Computed values

- monoclinic Hf2S5Te3Zr2 [Pm, no. 6]: HSE06+D3(BJ) DOS near E_F (about ±0.4 eV) 0.099 states/eV per atom
- InNi5 [P-62m]: PBEsol volumetric mass density 9.568 g/cm³, mean NN distance 2.487 Å, lattice constant a 4.459 Å, c 4.116 Å, mean In-site bond distance (CN = 12) 2.604 Å
- trigonal CsGeIO6 [P312, no. 149]: r2SCAN arithmetic mean of the Voigt and Reuss shear moduli 29.29 GPa, VRH-averaged elastic modulus E 76.03 GPa, C11 175.6 GPa, C12 75.36 GPa, C13 18.83 GPa, C33 70.04 GPa
- rhombohedral CoNi4 intermetallic [R-3m, no. 166], +1.2% uniaxial deformation along [0001]: r2SCAN-L net magnetization 0.9 μ_B/atom
- FeCl2F6 [R-3], at 1.5 GPa: SCAN+rVV10 net magnetization 0.2 μ_B/atom
- tetragonal Au4Cu3In intermetallic [I4/mmm, no. 139]: PBEsol calculated E_gap 0.0 eV
- ZrWSnS6 [Cm]: r2SCAN+D3(BJ) volumetric mass density 5.083 g/cm³, mean NN distance 2.468 Å, lattice constant a 13.14 Å, b-axis length 3.506 Å, c 8.592 Å, conventional unit cell angle β 104.7 deg
- Ga4AlAs5 [I-4], +0.5% biaxial strain in the (001) plane: LDA hole conductivity effective mass (directional harmonic mean) 0.115 m0, ΔE vs. the undeformed cell 0.399 meV atom⁻¹, average in-plane stress (tensile positive) 0.582 GPa